DFT results

According to PET-OMat-S (machine-learned potential), CsBeBr₃ (cesium beryllium bromide) (space group C2/m) has a bulk modulus of 7 GPa. At the PET-OMAD-S (machine-learned potential) level, Hf2ZnGa5 (space group Cmmm) shows a bulk modulus of 107 GPa. At the GGA-PBEsol level, LaPdSi (lanthanum palladium silicide) (space group P6̄m2) shows a bulk modulus of 98 GPa. According to GGA-PBEsol, Ti6Mn4FeRu (space group I4/mmm) has a bulk modulus of 192 GPa.